First-principles data

compound  case  method  remark  result
Pt(CH3)2(CO)2* + H* → Pt(CH3)(CO)2* + CH4* step on the (111) surface of Pt  -  harmonic transition-state theory on RPBE//rev-vdW-DF2  a ligand is bound by another atom than usual  log10 of the reverse rate constant in s⁻¹ at 300 °C, per site at unit coverages 1.1
dissociation step *Co(CO)3(NO) → *Co(CO)2(NO) + *CO on the (0001) facet of Co  -  harmonic transition-state theory on r2SCAN+rVV10//rev-vdW-DF2  the same calculation in rev-vdW-DF2 missed its lab check on barriers; a ligand is bound by another atom than usual; its magnetic state may differ from rev-vdW-DF2's; the barrier may be far too high, as the top wasn't joined to the reactant; it probably has a faster way to split; no saddle, as the path falls straight to the products  log10 of the reverse rate constant in s⁻¹ at 300 °C, per site at unit coverages 9.4
the reaction SiHI3* → SiI3* + H* on Ni/Si-terminated NiSi(010) (axes b < a < c)  -  harmonic transition-state theory on rev-vdW-DF2  this method missed its lab check on barriers; an adsorbate has partly split; no saddle was found on the path; a reactant or product has no intact minimum  log10 of the reverse rate constant in s⁻¹ at 300 °C, per site at unit coverages 9.7
the reaction CH3OH* → CH3* + OH* on Ru(0001) precovered with 5.9 CH3 per nm²  1.02 nm² cell  harmonic transition-state theory on RPBE//rev-vdW-DF2  -  log10 of the reverse rate constant in s⁻¹ at 300 °C, per site at unit coverages -3.3; log10 of the reactive sticking probability at 300 °C, assuming no blocking by the layer -16.8
reaction Al(N(CH3)2)2(Cp)* → Al(N(CH3)2)2* + (Cp)* on Al/Cu-terminated θ-CuAl2(101)  -  harmonic transition-state theory on optB88-vdW//rev-vdW-DF2  the same calculation in rev-vdW-DF2 missed its lab check on barriers; the saddle has no imaginary mode on a rigid slab  log10 of the reverse rate constant in s⁻¹ at 300 °C, per site at unit coverages 10.6; log10 of the reactive sticking probability at 300 °C 0.0
dissociation of adsorbed Si3H8 into adsorbed SiH3SiH2SiH2 and adsorbed H on the Si-terminated (011) surface of PtSi (b < a < c setting) precovered with 5.1 F per nm²  surface cell area 1.58 nm²  harmonic transition-state theory on RPBE//rev-vdW-DF2  -  log10 of the reverse rate constant in s⁻¹ at 300 °C, per site at unit coverages 8.1
reaction Hf(CH3O)(MeCp)2(CH3)* → Hf(cyclo[C(CH2)CHCHCHCH])(CH3O)(MeCp)(CH3)* + H* on Si-terminated HfSi(210) (axes b < c < a)  -  harmonic transition-state theory on RPBE//rev-vdW-DF2  an adsorbate's ring lies on the surface, and has nearly left its metal  log10 of the reverse rate constant in s⁻¹ at 300 °C, per site at unit coverages 5.2
surface step Si2H6* → SiH3SiH2* + H* on the Ni termination of δ-Ni2Si(100) (cell axes b < a < c) covered beforehand with 5.7 CO per nm²  surface cell area 1.05 nm²  harmonic transition-state theory on rev-vdW-DF2  this method missed its lab check on clean surfaces' barriers; the layer rearranges into a higher form than its reference, and a lower one may exist  log10 of the reverse rate constant in s⁻¹ at 300 °C, per site at unit coverages 9.8
the reaction MoCp2Cl2* → MoCp2Cl* + Cl* on Mo(110)  -  harmonic transition-state theory on r2SCAN+rVV10//rev-vdW-DF2  the same calculation in rev-vdW-DF2 missed its lab check on barriers; an adsorbate's ring lies on the surface, and has nearly left its metal; it probably has a faster way to split; further bonds break past the saddle  log10 of the reverse rate constant in s⁻¹ at 300 °C, per site at unit coverages -19.8
Ru(cyclo[CH2CHCHCHCHCH])(CO)3* dissociation to Ru(CO)3* + cyclo[CH2CHCHCHCHCH]* over the Al/Ru-terminated (110) facet of RuAl  -  harmonic transition-state theory on r2SCAN+rVV10//rev-vdW-DF2  the same calculation in rev-vdW-DF2 missed its lab check on barriers; an earlier saddle may be higher; the slab's lower magnetic state isn't used  log10 of the reverse rate constant in s⁻¹ at 300 °C, per site at unit coverages 3.9
reaction Si2H6* → 2 SiH3* on Si-terminated IrSi(011) (axes b < a < c) precovered with 2.5 CH2CHCH2 per nm²  surface cell area 1.57 nm²  harmonic transition-state theory on r2SCAN+rVV10//rev-vdW-DF2  the same calculation in rev-vdW-DF2 missed its lab check on clean surfaces' barriers; the path may rise further; only an estimate, as no saddle converged  log10 of the reverse rate constant in s⁻¹ at 300 °C, per site at unit coverages -17.6
dissociation step N2H4(ad) → 2 NH2(ad) on Ir(211) initially covered with 1.6 × 10¹⁴ acac per cm²  1.82 nm² cell, acac: acetylacetonate  harmonic transition-state theory on optB88-vdW//rev-vdW-DF2  the same calculation in rev-vdW-DF2 missed its lab check on clean surfaces' barriers; the layer has a lower arrangement that the search missed; the layer rearranges into a higher form than its reference, and a lower one may exist; the search may have missed a lower arrangement of the layer  log10 of the reverse rate constant in s⁻¹ at 300 °C, per site at unit coverages -7.4
SiF2I2* → SiFI2* + F* on the Si/Ti-terminated C54-TiSi2(131) surface (lattice parameters a < b < c)  -  harmonic transition-state theory on rev-vdW-DF2  this method missed its lab check on barriers; it probably has a faster way to split; only an estimate, as no saddle converged; a reactant or product has no intact minimum  log10 of the reverse rate constant in s⁻¹ at 300 °C, per site at unit coverages -5.1
SiH2Cl2* ⟶ SiH2Cl* + Cl* on a 9.0 nm⁻² Cl-precovered, Si-terminated CoSi2(111) surface  surface cell area 1.12 nm²  harmonic transition-state theory on optB88-vdW//rev-vdW-DF2  the same calculation in rev-vdW-DF2 missed its lab check on clean surfaces' barriers; the surface itself rearranges; the layer rearranges into a higher form than its reference, and a lower one may exist; the barrier may be too high, as the path starts above the reactants' lowest state; may include a further rebuilding of the surface  log10 of the reverse rate constant in s⁻¹ at 300 °C, per site at unit coverages -6.5
SiH3CH3* → CH3* + SiH3* step on MnP-type RhSi(011) (setting b < a < c) with Si termination and 12.6 Si atoms nm⁻² of precoverage  surface cell area 1.58 nm²  harmonic transition-state theory on RPBE//rev-vdW-DF2  the search may have missed a lower arrangement of the layer  log10 of the reverse rate constant in s⁻¹ at 300 °C, per site at unit coverages -10.3; log10 of the reactive sticking probability at 300 °C -20.6
the reaction SiH2I2* → SiHI2* + H* on Ru/Si-terminated CsCl-type RuSi(110) precovered with 7.2 Cl per nm²  0.97 nm² cell  harmonic transition-state theory on optB88-vdW//rev-vdW-DF2  the same calculation in rev-vdW-DF2 missed its lab check on clean surfaces' barriers; the layer rearranges into a higher form than its reference, and a lower one may exist; the surface itself rearranges  log10 of the reverse rate constant in s⁻¹ at 300 °C, per site at unit coverages 5.7
the reaction Rh(cyclo[CH2CHCHCHCHCH])(MeCp)* → Rh(MeCp)* + cyclo[CH2CHCHCHCHCH]* on Rh(100)  -  harmonic transition-state theory on rev-vdW-DF2  this method missed its lab check on barriers; a ligand is bound by another atom than usual; an adsorbate's ring lies on the surface, and has nearly left its metal; the barrier may be too low, as DFT didn't follow the whole path  log10 of the reverse rate constant in s⁻¹ at 300 °C, per site at unit coverages 5.5
the reaction Mo(NH3)(PF3)3* → Mo(PF3)3* + NH3* on Mo/N-terminated β-Mo2N(001)  -  harmonic transition-state theory on rev-vdW-DF2  this method missed its lab check on barriers; the program warned about an electronic state  log10 of the reverse rate constant in s⁻¹ at 300 °C, per site at unit coverages 8.9
the reaction NiCp(NO)* → Ni(NO)* + (Cp)* on Ni(111)  -  harmonic transition-state theory on rev-vdW-DF2  this method missed its lab check on barriers; a ligand is bound by another atom than usual; only an estimate, as no saddle converged  log10 of the reverse rate constant in s⁻¹ at 300 °C, per site at unit coverages 6.5
reaction SiH* → H* + Si* on Si-terminated Mo3Si(110) precovered with 8.9 C per nm²  surface cell area 1.35 nm²  harmonic transition-state theory on RPBE//rev-vdW-DF2  the surface itself rearranges; the layer rearranges into a higher form than its reference, and a lower one may exist; an adsorbed atom has sunk below the surface; an adsorbed state may be short-lived; the barrier may be far too high, as the path may not begin at the reactant's lowest pose; may include a further rebuilding of the surface  log10 of the reverse rate constant in s⁻¹ at 300 °C, per site at unit coverages 3.6